ordered Cd<sub>0.5</sub>Zn<sub>0.5</sub>Te (space group P-4m2), neutral interstitial O atom (O<sub>i</sub>), periodic cell with 32 atoms by r²SCAN → maximum host-atom displacement Δr<sub>max</sub> 0.503 angstrom